Calculated properties

Task: estimate the DFT-PBEsol result for a (1 1 4) slab of tetragonal NbRu₂Ti (P4/mmm).
Answer: specific surface energy 2.73 J/m^2

Q: What does DFT-r2SCAN give for orthorhombic beryllium diboride (BeB₂) (Cmcm)?
A: The net spin moment is 0.00 μB/atom.

Task: estimate the r2SCAN+U result for triclinic AgCu₂NaO₄ (P1̄).
Answer: crystallographic density Dx 5.85 g cm⁻³ and decomposition energy ΔEd (compound minus competing phases) 49 meV per atom

Task: estimate the r2SCAN+rVV10 result for a (0 0 1) slab of triclinic F₂₄H₄NRhZn₄Zr₃ (P1).
Answer: specific surface energy 0.44 J/m^2

Q: What does DFT-r2SCAN give for orthorhombic B₄NbTi (Immm)?
A: The phonon-limited resistivity at room temperature along the most conductive direction (r2SCAN) is 5.62 μΩ-cm.

Task: estimate the QSGW with the vertex result for monoclinic CaSnTe₂ (C2/m).
Answer: quasiparticle band gap from QSGW including vertex corrections 1.57 eV and minimum direct band gap from QSGW with vertex corrections 1.57 eV

Q: What does r2SCAN+U give for tetragonal O₆SiTiV (P4₂nm)?
A: The min(E_non-FM) − EFM is -2 meV per magnetic atom.

Q: What does DFT-r2SCAN give for tetragonal BeNb₅Si₂ (I4/mcm)?
A: The heat of formation is -0.50 eV per atom.

Q: What does r2SCAN+rVV10 give for rhombohedral arsenic triselenide (As₂Se₃) (R3̄m)?
A: The net spin moment is 0.00 μB/atom.

Q: What does G0W0 from r2SCAN, with spin-orbit coupling where it matters, averaged at 300 K, over all directions give for ZrSnSi2Se6 (C2)?
A: The avg. mh* at the G0W0 level is 0.79 m_0.

Q: What does r2SCAN+rVV10 give for monoclinic BCF₄NO₃ (Cm)?
A: The heat of formation is -1.83 eV per atom.

Q: What does r2SCAN, with independent particles give for tetragonal AgIn₄Rh₃ (P4/mmm)?
A: The imaginary refractive index k of the film at 193 nm is 1.84, the film refractive index at 193 nm is 1.82 and the film thickness required to reach an optical density of 3 at 193 nm is 58 nm.